ωB97X-D3(BJ) gives gaseous BMe2(OAc)⁺ (doublet, cation of: (acetato)dimethylborane) a smallest boron–carbon internuclear separation (central atom to ligand) of 1.659 Å, a longest B–C distance from the central atom to a ligand of 1.670 Å, a centre-to-ligand B–O distance of 1.513 Å, an angle C-B-C of 98 °, a min ∠C-B-O of 118 ° and a largest angle subtended at B by C and O of 119 °.
ωB97X-D3(BJ) gives gaseous BMe2(OiPr)⁺ (doublet, cation of: isopropoxydimethylborane) a smallest boron–carbon internuclear separation (central atom to ligand) of 1.591 Å, a longest B–C distance from the central atom to a ligand of 1.743 Å, a B–O distance of 1.275 Å, an angle C-B-C of 108 °, a min ∠C-B-O of 119 ° and a largest angle subtended at B by C and O of 133 °.
ωB97X-D3(BJ) predicts that gaseous B(allyl)Me2 (name: (allyl)dimethylborane) has a smallest boron–carbon internuclear separation (central atom to ligand) of 1.574 Å, a longest B–C distance from the central atom to a ligand of 3.669 Å, an angle C-B-C of 121 °, a smallest C-B-allyl angle of 97 degrees and a largest C-B-allyl angle of 140 degrees.
ωB97X-D3(BJ) gives gaseous BMe3(NCMe)⁺ (doublet, cation of: (acetonitrile)trimethylboron) a smallest boron–carbon internuclear separation (central atom to ligand) of 1.572 Å, a longest B–C distance from the central atom to a ligand of 2.059 Å, a B–N distance of 1.558 Å, a minimum bond angle θ(C–B–C) of 101 °, a largest C–B–C bond angle of 126 ° and a min ∠C-B-N of 99 °.
ωB97X-D3(BJ) gives gaseous BMe2(OCH2CF3)⁺ (doublet, cation of: dimethyl(2,2,2-trifluoroethoxy)borane) a smallest boron–carbon internuclear separation (central atom to ligand) of 1.602 Å, a longest B–C distance from the central atom to a ligand of 1.713 Å, a B–O distance of 1.289 Å, an angle C-B-C of 106 °, a min ∠C-B-O of 123 ° and a largest angle subtended at B by C and O of 131 °.
DFT-r2SCAN predicts that the V_Ti–B complex in Ti$_{2}$AlC (P6$_{3}$/mmc) (B coordinated by 3 C) has a minimum B-C distance of 1.65 Å and an off-centre distance of boron from the closest ideal titanium site (vacated) of 0.94 Å.
ωB97X-D3(BJ) gives gaseous BMe3⁺ (doublet, cation of: trimethylborane) a smallest boron–carbon internuclear separation (central atom to ligand) of 1.520 Å, a longest B–C distance from the central atom to a ligand of 1.628 Å, a minimum bond angle θ(C–B–C) of 101 ° and a largest C–B–C bond angle of 130 °.
PBE0-D3(BJ) predicts that gaseous BMe2(CH2Ph) has a min. d(B-C) (central atom–ligand) of 1.562 Å, a maximum B-C distance between the central atom and its ligands of 1.581 Å, an intrinsic atomic orbital charge on the central B of 0.40 e and a Q$_{Bader}$ of the central B of 2.00 e.
ωB97X-D3(BJ) predicts that gaseous BMe2(iPr) (name: isopropyldimethylborane) has a smallest boron–carbon internuclear separation (central atom to ligand) of 1.575 Å, a longest B–C distance from the central atom to a ligand of 1.585 Å and an angle C-B-C of 120 °.